Simulation summary

crystal, symmetry, theory, mean distance from the S site to its first shell of neighbours [Å]
InLiS, C2/m, GGA-PBEsol, 2.361
NbVWS8, Cm, GGA-PBEsol, 2.382
Mn5S8, C2/m, GGA-PBEsol, 2.269
ZrS2, P21/c, GGA-PBEsol, 2.597
BiSbS3, C2/m, PBE+D3(BJ), 2.763
In2AlGaS6, Cm, GGA-PBE, 2.465
ZrWS4, Pc, r²SCAN, 2.693
TaVS5, Pm, LDA, 2.361